First-principles data

Compound	Case	Theory	Remark	Result
Si(100)-(2×1), with one OH and one H on each dimer, and every OH on the same side of the row	C atom (bonded to 3 H and O; one of 4 alike) of intact adsorbed Hf(OMe)4, coverage 0.85 per nm²	HSE06 ΔSCF on r2SCAN+rVV10 geometries	its lab check passed, but had no case like this	core-level C 1s binding energy (from the vacuum level of the adsorbate-free surface, calibrated to one measured line) 290.86 eV
bare TiN(100)	C atom (in C3H7Cl2Si; bonded to 2 H and 2 C) of reacted Si(nPr)Cl3 (split into C3H7Cl2Si (on Ti) and Cl (on Ti)), coverage 0.86 per nm²	r2SCAN ΔSCF on r2SCAN+rVV10 geometries	its lab check passed, but had no case like this; other products may be lower; the hole is probably overscreened in this small cell; a charge-transfer final state, so the main line may lie higher	core-level C 1s binding energy (from the Fermi level, calibrated to one measured line) 285.74 eV
Ru(0001), with a quarter layer of O in hcp hollows (2×2)	C atom (in CH3In; bonded to 3 H and In) of reacted InMe3 (split into CH3In (on Ru) and 2 × CH3 (on Ru)), coverage 0.99 per nm²	RPBE ΔSCF on r2SCAN+rVV10 geometries	its lab check passed, but had no case like this; other products may be lower	core-level C 1s binding energy (from the Fermi level, calibrated to one measured line) 283.84 eV
amorphous Ta2O5 with 4.7 OH per nm²	C atom (in C6H18N3Ti; bonded to 3 H and N; one of 6 alike) of the adsorbed product of the step O-H* + Ti(NMe2)4 → O-Ti(NMe2)3* + HNMe2, coverage 0.79 per nm²	r2SCAN ΔSCF on r2SCAN+rVV10 geometries	its lab check passed, but had no case like this; one small patch, and a learned potential made the glass; the surface is metastable, as it has a lower form; the product may have lower forms	core-level C 1s binding energy (from the vacuum level of the adsorbate-free surface, calibrated to one measured line) 290.03 eV
surface-hydroxylated m-HfO<sub>2</sub>(-111) (2.3 OH_t and 2.3 OH_br per nm²)	C atom (in C6H17HfN2O; bonded to 3 H and N; one of 2 alike) of the adsorbed product of the step O-Hf(NEtMe)3* + H2O → O-Hf(NEtMe)2(OH)* + HNEtMe (earlier: Hf(NEtMe)4 binds at O-H and loses NEtMe as HNEtMe), coverage 0.76 per nm²	r2SCAN ΔSCF on r2SCAN+rVV10 geometries	its lab check passed, but had no case like this; the product may have lower forms	core-level C 1s binding energy (from the vacuum level of the adsorbate-free surface, calibrated to one measured line) 290.75 eV
bare amorphous InGaZnO4	C atom (bonded to 3 H and N; one of 6 alike) of intact adsorbed In(NMe2)3, coverage 0.86 per nm²	r2SCAN ΔSCF on r2SCAN+rVV10 geometries	its lab check passed, but had no case like this; one small patch, and a learned potential made the glass	core-level C 1s binding energy (from the vacuum level of the adsorbate-free surface, calibrated to one measured line) 291.40 eV
amorphous SiO<sub>2</sub> surface with Si-CH<sub>3</sub> species at an areal density of 4.1 nm⁻²	C atom (in C5H8O2; bonded to 3 H and C; one of 2 alike) of reacted acetylacetone (enol) (turned into C6H11O2 (with CH3 from the slab, on Si)), coverage 0.69 per nm²	r2SCAN ΔSCF on r2SCAN+rVV10 geometries	its lab check passed, but had no case like this; one small patch, and a learned potential made the glass; other products may be lower	core-level C 1s binding energy (from the vacuum level of the adsorbate-free surface, calibrated to one measured line) 289.83 eV
clean (010) face of orthorhombic NiSi (Pnma, shortest axis b)	C atom (bonded to 3 H and Al, and to Ni of the surface; C-Al 2.08 Å, C-surface Ni 2.20 Å) of intact adsorbed AlMe3, coverage 0.89 per nm²	r2SCAN ΔSCF on r2SCAN+rVV10 geometries	its lab check passed, but had no case like this; the thin slab distorts; the surface is metastable, as it has a lower form; at best metastable, as a reacted form is lower	core-level C 1s binding energy (from the Fermi level, calibrated to one measured line) 283.55 eV
bare Mo(110)	C atom (in C5MoO5; bonded to O and Mo; one of 2 alike) of the adsorbed product of the step Mo(CO)6 → Mo(CO)5* + CO*, coverage 0.89 per nm²	r2SCAN ΔSCF on r2SCAN+rVV10 geometries	its lab check passed, but had no case like this; the product may have lower forms	core-level C 1s binding energy (from the Fermi level, calibrated to one measured line) 285.77 eV
amorphous Al2O3 with 7.2 OH per nm²	C atom (bonded to 3 H and C; 0.8 Å above the adsorbate-free surface's top heavy atom) of intact adsorbed acetylacetone (enol), coverage 0.90 per nm²	r2SCAN ΔSCF on r2SCAN+rVV10 geometries	one small patch, and a learned potential made the glass; the surface is metastable, as it has a lower form	core-level C 1s binding energy (from the vacuum level of the adsorbate-free surface, calibrated to one measured line) 290.98 eV
RuAl(110) (clean surface)	C atom (bonded to 3 H and N) of intact adsorbed MeNH2, coverage 1.00 per nm²	RPBE ΔSCF on r2SCAN+rVV10 geometries	its lab check passed, but had no case like this	core-level C 1s binding energy (from the Fermi level, calibrated to one measured line) 285.98 eV
TiO<sub>2</sub>(101) (anatase, clean surface)	C atom (in C2H6N; bonded to 3 H and N; one of 2 alike) of the adsorbed product of the step SiMe3(NMe2) → SiMe3* + NMe2*, coverage 0.86 per nm²	PBEsol ΔSCF on r2SCAN+rVV10 geometries	its lab check passed, but had no case like this; the product may have lower forms	core-level C 1s binding energy (from the vacuum level of the adsorbate-free surface, calibrated to one measured line) 290.51 eV